monoclinic P21/c Hf0.5Zr0.5O2 with 6.25% cation-site Al doping and 1.56% of O sites vacant for charge compensation, on a (001) polar-phase template at +2% epitaxial strain, in its own energetically favored orientation, one Hf15Zr15Al2O63 quasirandom configuration
functional: r2SCAN+rVV10
effective CN of O: 3.3
average first-shell bond length of O: 2.111 Å

single tantalum atom substituted into the copper lattice 2.5 Å beneath the (110) face
functional: rev-vdW-DF2
signed vertical distance of Ta above the clean slab's top atoms: -2.37 Å
Ta displacement from the ideal lattice site: 0.10 Å
minimum Ta–Cu interatomic distance: 2.52 Å
Bader charge on Ta: 1.05 e
largest atomic displacement in the host lattice: 0.15 Å

TiCp adsorbed on Si-terminated C54-TiSi2(111)
functional: RPBE//rev-vdW-DF2
remark: the same calculation in rev-vdW-DF2 missed its lab check
formation energy referenced to solid Ti and gas-phase CH4 and H2: 4.35 eV

methylated amorphous SiO2 (a model of SiOCH), with 2.8 Si-CH3 and 1.4 OH per nm², reaction O-H* + SiH3Cl → O-SiH2Cl* + H2, 1.45 nm² cell
functional: rev-vdW-DF2//r2SCAN+rVV10
remark: not checked against measurements; one patch of a glass that a learned potential made; the slab may have a lower form
reaction energy to the adsorbed products, relative to the separated reactants: -1.23 eV
reaction energy from the separated reactants to the separated products: -1.14 eV
energy required to desorb the gaseous product: 0.09 eV

pseudomorphic Ni on Au(111)
functional: rev-vdW-DF2
remark: the same calculation in r2SCAN+rVV10 missed its lab check on wetting
formation energy per atom of monolayer 1 relative to the unstrained bulk metal (negative = wetting): 1.02 eV
differential formation energy per atom of monolayer 2 (reference: unstrained bulk metal): 0.27 eV
differential formation energy per atom of monolayer 3 (reference: unstrained bulk metal): 0.48 eV
change in surface energy on adding the first monolayer, relative to the bulk metal: 2.20 J/m2
subsurface burial energy of the first monolayer, per atom (negative if burial is favored): -0.64 eV

the reaction Ru(chd)(CO)* → Ru(CO)* + chd* on Ru(10-11), chd: 1,3-cyclohexadiene
functional: harmonic transition-state theory on optB88-vdW//rev-vdW-DF2
remark: the same calculation in rev-vdW-DF2 missed its lab check on barriers; close to its periodic image, so may depend on the cell's size; the barrier may be too low, as DFT didn't follow the whole path; DFT didn't follow the whole path
log10 of the forward rate coefficient in s⁻¹ at 200 °C: -0.2
log10 of the forward rate coefficient in s⁻¹ at 300 °C: 2.1
log10 of the forward rate coefficient in s⁻¹ at 400 °C: 3.7
log10 of the reverse reaction rate per site in s⁻¹ at unit coverages and 300 °C: 2.8

pristine Cu2O(111), ordered monolayer of the phosphonic acid C6H6F9O3P (R-PO(OH)2 → RPO3H* + H*, R = 1H,1H,2H,2H-perfluorohexyl, H* on a surface anion), 2.15 × 10¹⁴ molecules/cm², 2 per cell
functional: BEEF-vdW on rev-vdW-DF2 geometries
remark: this kind of calculation missed its lab check; such changes were mostly too negative; a non-stoichiometric surface may be more stable; a proton has passed between the heads, so the equation gives their average form; includes a rearrangement of the surface
surface-dipole contribution to the work function change on coating (vacuum-level step, no band bending): 0.01 eV

amorphous In-Ga-Zn oxide (In:Ga:Zn = 1:4:1), Ga atom (bonded to 4 O at 1.80 to 1.87 Å) (the higher in coupling of 2 such), defect-free, quenched sample 2
functional: LAK on r2SCAN geometries
remark: such values missed their lab check; a learned potential made the glass
C_Q(⁷¹Ga): 16.7 MHz

H-transfer step from adsorbed SiH2F to the Mo(321) surface, SiH2F* → SiHF* + H*
functional: RPBE//rev-vdW-DF2
remark: not checked against measurements
reaction energy for separately adsorbed reactants and products: -0.39 eV

adsorbate-free W(110) against non-crystalline Si3N4 with 4.3 NH2 and 4.3 NH per square nanometre, initial uptake of tetrakis(ethylmethylamido)hafnium after the inhibitor trimethoxy(propyl)silane (100 Pa; a full layer wherever it stays), at 10 Pa precursor
functional: transition-state theory on rev-vdW-DF2//r2SCAN+rVV10 (no better than guessing on published processes)
remark: this method missed its lab check on sticking probabilities; first steps on ideal surfaces, not a film's selectivity; one patch of a glass that a learned potential made; the slab has a lower form; this approach missed its lab check on selectivity
log10 of the uptake rate ratio of W(110) to Si3N4 at 150 °C: -16.6

Cl-transfer step from adsorbed WCl4 to the W(110) surface, WCl4* → WCl3* + Cl*
functional: harmonic transition-state theory on rev-vdW-DF2
remark: this method missed its lab check on barriers; further bonds break past the saddle
log10 of the forward rate coefficient in s⁻¹ at 200 °C: 12.6
log10 of the forward rate coefficient in s⁻¹ at 300 °C: 12.6
log10 of the forward rate coefficient in s⁻¹ at 400 °C: 12.6
log10 of the reverse reaction rate per site in s⁻¹ at unit coverages and 300 °C: 8.1

scission of CH3CH2C* into CH3CHC* and H* on the (100) face of the δ phase of Ni2Si terminated by Ni (axes b < a < c)
functional: rev-vdW-DF2
remark: not checked against measurements
reaction energy for separately adsorbed reactants and products: -0.02 eV

pristine rhodium (111) substrate, Se atom (bonded to 2 H, and to Rh of the surface) of intact adsorbed H2Se, surface coverage 1.01 nm⁻²
functional: RPBE ΔSCF on r2SCAN+rVV10 geometries
remark: its lab check passed, but had no case like this; its calibration, in a metal, may not carry over; at best metastable, as a reacted form is lower
Fermi-referenced Se 3d5/2 XPS binding energy calibrated to a single measured peak: 55.91 eV

argutite (GeO2), Ga dopant on a Ge site, ground-state configuration in each charge state
functional: HSEsol
remark: the supercell may bias an open shell's anisotropy; not checked against measurements
dE_f/dε for biaxial strain in the (001) plane, tension positive, q = 0: -71 meV/%
strain coefficient of the formation energy for uniaxial stress along [100], tension positive, charge state q = 0: -19 meV/%

3C-SiC (space group F-43m), Hf dopant on a Si site, uncharged defects, concentration 1×10^20 cm^-3
functional: PBEsol (partly with r2SCAN force constants) + T-matrix and Boltzmann transport
remark: the same calculation in r2SCAN missed its lab check; from a small supercell, whose images affect the defect strongly
κL reduction at room temperature: 67 %
additional thermal resistivity at room temperature: 4.3 m K/kW

an isolated pair of neutral Ga and W atoms, lowest electronic state found, spin-unrestricted
functional: scalar-relativistic r2SCAN
2M_S at R = 1.4 Å: 3
2M_S at R = 1.5 Å: 3
2M_S at R = 1.6 Å: 3
2M_S at R = 1.8 Å: 5
2M_S at R = 2 Å: 5
2M_S at R = 2.4 Å: 5

the gas-phase dissociation GaCl2(NSi2H6) → GaCl(NSi2H6) + Cl
functional: PBE0-D3(BJ)//ωB97X-D3(BJ)
remark: not checked against measurements
bond dissociation energy D_0: 4.21 eV

amorphous In-Ga-Zn oxide (In:Ga:Zn = 3:1:2), O atom (bonded to 3 In and 1 Zn at 2.12 to 2.29 Å), defect-free, quenched sample 6
functional: r2SCAN with semicore states
remark: such values missed their lab check; a learned potential made the glass
nuclear quadrupole coupling constant C_Q of ¹⁷O: 3.89 MHz

a-Al2O3 (7.2 OH/nm²), reaction [C2H5O]* + MoOCl4 → Cl* + [C2H5O]MoOCl3 at a full inhibitor layer of ethanol (bound by EtOH + OH* → C2H5O* + H2O; 5.4 per nm²), surface cell area 1.11 nm²
functional: rev-vdW-DF2//r2SCAN+rVV10
remark: not checked against measurements; from a constrained structure, not a true saddle; one patch of a glass that a learned potential made; the slab has a lower form
apparent activation energy relative to the separated reactants: 0.03 eV
ETS − EIS, with the adsorbed state as initial state (IS): 0.52 eV

an isolated pair of neutral Ag and I atoms, lowest electronic state found, head-on collision, by centre-of-mass energy
functional: scalar-relativistic r2SCAN
remark: not checked against measurements
apsis of the collision at 1 eV: 1.970 Å
apsis of the collision at 3 eV: 1.885 Å
apsis of the collision at 10 eV: 1.711 Å
apsis of the collision at 30 eV: 1.493 Å
apsis of the collision at 100 eV: 1.227 Å
apsis of the collision at 300 eV: 0.987 Å

La-on-Hf substitutional defect at a head-to-tail 90° domain wall parallel to (011) in polar o-phase (Pca21) HfO2, twin law (a,b,c) → (a,c,b), defect of charge -1 at (0.5, 0.5, 0) in the nonpolar parent-phase cell, 1 defect/74 Å² of wall
functional: HSE06 on r2SCAN+rVV10 geometries
remark: not checked against measurements; the two domains differ here, though by symmetry they shouldn't; the periodic cell distorts the wall's potential step; uncorrected for its images' field, which can attract the wall
energy difference between the two domains (absolute value): 0.072 eV

zinc-blende SiGe (space group F-43m), interstitial H, an ordered alloy, charge -1, C3v symmetry, local vibrational mode: the 3rd highest of 3, mostly of atoms other than the defect's H, 2-fold degenerate
functional: DFT-r2SCAN
mode KE fraction on one Si (1.61 Å from defect H): 0.65
mode kinetic energy fraction on the top contributor of 3 nearby Ge atoms: 0.06
fractional contribution of a nearby germanium atom to the kinetic energy of the mode (2nd highest of 3 such contributions): 0.06
squared amplitude of the normalized mass-weighted eigenvector on a nearby Ge atom (3rd largest value among 3 such atoms): 0.06

wurtzite GaN alloyed with Zn and Mo at 6.25% and 2.08% of the cation sites, respectively, σ = 0, single SQS configuration, Ga44Zn3MoN48
functional: DFT-HSE06
remark: this method missed its lab check
calculated electronic band gap (counting any defect levels): 2.0 eV

MoFCl2⁻ + Cl dissociation channel of electron attachment to an isolated MoFCl3 molecule
functional: B2GP-PLYP-D3(BJ)//ωB97X-D3(BJ)
remark: not checked against measurements
thermodynamic energy threshold E_thr at 0 K: 1.35 eV